TlPbCuSiO4 [P21/c] (temperature: 300) was studied in Boltzmann equation in PET-MAD, on a structure that the potential relaxed and DFT didn't, where its mean lattice thermal conductivity at 300 K by the Boltzmann equation in a learned potential equals 0.55 W/(m K), its lattice thermal conductivity in its best direction at 300 K by the Boltzmann equation in a learned potential equals 0.65 W/(m K), its lattice thermal conductivity in its worst direction at 300 K by the Boltzmann equation in a learned potential equals 0.43 W/(m K), its ratio of the best direction's lattice thermal conductivity to the worst's at 300 K by the Boltzmann equation in a learned potential equals 1.51, its mean lattice thermal conductivity with one isotope of each element at 300 K by the Boltzmann equation in a learned potential equals 0.55 W/(m K) and its mean width of the phonons, as a share of their frequency, at 300 K by the Boltzmann equation in a learned potential equals 5.96 %.
Within Boltzmann equation in PET-MAD, on a structure that the potential relaxed and DFT didn't, LiBeAs [P63/mmc] (temperature: 300) is found to have a mean lattice thermal conductivity at 300 K by the Boltzmann equation in a learned potential of 4.77 W/(m K), a lattice thermal conductivity in its best direction at 300 K by the Boltzmann equation in a learned potential of 6.30 W/(m K), a lattice thermal conductivity in its worst direction at 300 K by the Boltzmann equation in a learned potential of 1.72 W/(m K), a ratio of the best direction's lattice thermal conductivity to the worst's at 300 K by the Boltzmann equation in a learned potential of 3.67, a mean lattice thermal conductivity with one isotope of each element at 300 K by the Boltzmann equation in a learned potential of 4.79 W/(m K) and a mean width of the phonons, as a share of their frequency, at 300 K by the Boltzmann equation in a learned potential of 5.88 %.
MgNiO2 [P-3m1] (temperature: 300) was studied in Boltzmann equation in PET-OMat, on a structure that the potential relaxed and DFT didn't, where its mean lattice thermal conductivity at 300 K by the Boltzmann equation in a learned potential equals 14.63 W/(m K), its lattice thermal conductivity in its best direction at 300 K by the Boltzmann equation in a learned potential equals 16.38 W/(m K), its lattice thermal conductivity in its worst direction at 300 K by the Boltzmann equation in a learned potential equals 11.11 W/(m K), its ratio of the best direction's lattice thermal conductivity to the worst's at 300 K by the Boltzmann equation in a learned potential equals 1.47, its mean lattice thermal conductivity with one isotope of each element at 300 K by the Boltzmann equation in a learned potential equals 15.33 W/(m K) and its mean width of the phonons, as a share of their frequency, at 300 K by the Boltzmann equation in a learned potential equals 1.44 %.
tetragonal ZrSnO4 [P-421m] (temperature: 300) was studied in Boltzmann equation in PET-MAD, on a structure that the potential relaxed and DFT didn't, where its mean lattice thermal conductivity at 300 K by the Boltzmann equation in a learned potential equals 21.77 W/(m K), its lattice thermal conductivity in its best direction at 300 K by the Boltzmann equation in a learned potential equals 24.52 W/(m K), its lattice thermal conductivity in its worst direction at 300 K by the Boltzmann equation in a learned potential equals 20.40 W/(m K), its ratio of the best direction's lattice thermal conductivity to the worst's at 300 K by the Boltzmann equation in a learned potential equals 1.20, its mean lattice thermal conductivity with one isotope of each element at 300 K by the Boltzmann equation in a learned potential equals 22.40 W/(m K) and its mean width of the phonons, as a share of their frequency, at 300 K by the Boltzmann equation in a learned potential equals 1.30 %.
Experimentally, SiC (F-43m) has a thermal conductivity of 490 W/(m K) (β (3C), single crystal, 300 K). Within Boltzmann equation in PET-MAD, on a structure that the potential relaxed and DFT didn't, cubic carborundum (SiC) [F-43m] (temperature: 300, grain: 20) is found to have a mean lattice thermal conductivity at 300 K by the Boltzmann equation in a learned potential of 484.34 W/(m K), a lattice thermal conductivity in its best direction at 300 K by the Boltzmann equation in a learned potential of 484.34 W/(m K), a lattice thermal conductivity in its worst direction at 300 K by the Boltzmann equation in a learned potential of 484.34 W/(m K), a ratio of the best direction's lattice thermal conductivity to the worst's at 300 K by the Boltzmann equation in a learned potential of 1.00, a mean lattice thermal conductivity with one isotope of each element at 300 K by the Boltzmann equation in a learned potential of 548.92 W/(m K) and a mean width of the phonons, as a share of their frequency, at 300 K by the Boltzmann equation in a learned potential of 0.16 %.
Within Boltzmann equation in PET-MAD, on a structure that the potential relaxed and DFT didn't, Mg2Pt3O8 [R-3m] (temperature: 300) is found to have a mean lattice thermal conductivity at 300 K by the Boltzmann equation in a learned potential of 18.10 W/(m K), a lattice thermal conductivity in its best direction at 300 K by the Boltzmann equation in a learned potential of 22.22 W/(m K), a lattice thermal conductivity in its worst direction at 300 K by the Boltzmann equation in a learned potential of 9.86 W/(m K), a ratio of the best direction's lattice thermal conductivity to the worst's at 300 K by the Boltzmann equation in a learned potential of 2.25, a mean lattice thermal conductivity with one isotope of each element at 300 K by the Boltzmann equation in a learned potential of 18.24 W/(m K) and a mean width of the phonons, as a share of their frequency, at 300 K by the Boltzmann equation in a learned potential of 1.66 %.
Within Boltzmann equation in PET-OMat, on a structure that the potential relaxed and DFT didn't, rhombohedral NiPtO3 [R-3] (temperature: 300) (remark: without scattering by spins) is found to have a mean lattice thermal conductivity at 300 K by the Boltzmann equation in a learned potential of 20.54 W/(m K), a lattice thermal conductivity in its best direction at 300 K by the Boltzmann equation in a learned potential of 23.74 W/(m K), a lattice thermal conductivity in its worst direction at 300 K by the Boltzmann equation in a learned potential of 14.16 W/(m K), a ratio of the best direction's lattice thermal conductivity to the worst's at 300 K by the Boltzmann equation in a learned potential of 1.68, a mean lattice thermal conductivity with one isotope of each element at 300 K by the Boltzmann equation in a learned potential of 20.79 W/(m K) and a lattice thermal conductivity along a at 300 K by the Boltzmann equation in a learned potential of 23.74 W/(m K).
orthorhombic NaGaBiSb3 [Pnma] (temperature: 300) was studied in Boltzmann equation in PET-MAD, on a structure that the potential relaxed and DFT didn't, where its mean lattice thermal conductivity at 300 K by the Boltzmann equation in a learned potential equals 0.91 W/(m K), its lattice thermal conductivity in its best direction at 300 K by the Boltzmann equation in a learned potential equals 1.76 W/(m K), its lattice thermal conductivity in its worst direction at 300 K by the Boltzmann equation in a learned potential equals 0.48 W/(m K), its ratio of the best direction's lattice thermal conductivity to the worst's at 300 K by the Boltzmann equation in a learned potential equals 3.67, its mean lattice thermal conductivity with one isotope of each element at 300 K by the Boltzmann equation in a learned potential equals 0.92 W/(m K) and its mean width of the phonons, as a share of their frequency, at 300 K by the Boltzmann equation in a learned potential equals 2.91 %.
tetragonal MgBeS2 [I-42d] (temperature: 300) was studied in Boltzmann equation in PET-MAD, on a structure that the potential relaxed and DFT didn't, where its mean lattice thermal conductivity at 300 K by the Boltzmann equation in a learned potential equals 24.58 W/(m K), its lattice thermal conductivity in its best direction at 300 K by the Boltzmann equation in a learned potential equals 25.98 W/(m K), its lattice thermal conductivity in its worst direction at 300 K by the Boltzmann equation in a learned potential equals 21.80 W/(m K), its ratio of the best direction's lattice thermal conductivity to the worst's at 300 K by the Boltzmann equation in a learned potential equals 1.19, its mean lattice thermal conductivity with one isotope of each element at 300 K by the Boltzmann equation in a learned potential equals 25.58 W/(m K) and its mean width of the phonons, as a share of their frequency, at 300 K by the Boltzmann equation in a learned potential equals 0.54 %.
Within Boltzmann equation in PET-MAD, on a structure that the potential relaxed and DFT didn't, monoclinic sodium trivanadate (NaV3O8) [P21/m] (temperature: 300) is found to have a mean lattice thermal conductivity at 300 K by the Boltzmann equation in a learned potential of 2.76 W/(m K), a lattice thermal conductivity in its best direction at 300 K by the Boltzmann equation in a learned potential of 5.43 W/(m K), a lattice thermal conductivity in its worst direction at 300 K by the Boltzmann equation in a learned potential of 0.95 W/(m K), a ratio of the best direction's lattice thermal conductivity to the worst's at 300 K by the Boltzmann equation in a learned potential of 5.73, a mean lattice thermal conductivity with one isotope of each element at 300 K by the Boltzmann equation in a learned potential of 2.77 W/(m K) and a mean width of the phonons, as a share of their frequency, at 300 K by the Boltzmann equation in a learned potential of 3.66 %.
monoclinic Tb5O4F7 [Pc] (temperature: 300) was studied in Boltzmann equation in PET-OMat, on a structure that the potential relaxed and DFT didn't, where its mean lattice thermal conductivity at 300 K by the Boltzmann equation in a learned potential equals 1.88 W/(m K), its lattice thermal conductivity in its best direction at 300 K by the Boltzmann equation in a learned potential equals 2.45 W/(m K), its lattice thermal conductivity in its worst direction at 300 K by the Boltzmann equation in a learned potential equals 1.56 W/(m K), its ratio of the best direction's lattice thermal conductivity to the worst's at 300 K by the Boltzmann equation in a learned potential equals 1.57, its mean lattice thermal conductivity with one isotope of each element at 300 K by the Boltzmann equation in a learned potential equals 1.88 W/(m K) and its mean width of the phonons, as a share of their frequency, at 300 K by the Boltzmann equation in a learned potential equals 3.70 %.
tetragonal Al2BiSb [P-4m2] (temperature: 300) was studied in Boltzmann equation in PET-MAD, on a structure that the potential relaxed and DFT didn't, where its mean lattice thermal conductivity at 300 K by the Boltzmann equation in a learned potential equals 23.08 W/(m K), its lattice thermal conductivity in its best direction at 300 K by the Boltzmann equation in a learned potential equals 24.30 W/(m K), its lattice thermal conductivity in its worst direction at 300 K by the Boltzmann equation in a learned potential equals 20.64 W/(m K), its ratio of the best direction's lattice thermal conductivity to the worst's at 300 K by the Boltzmann equation in a learned potential equals 1.18, its mean lattice thermal conductivity with one isotope of each element at 300 K by the Boltzmann equation in a learned potential equals 23.28 W/(m K) and its mean width of the phonons, as a share of their frequency, at 300 K by the Boltzmann equation in a learned potential equals 0.27 %.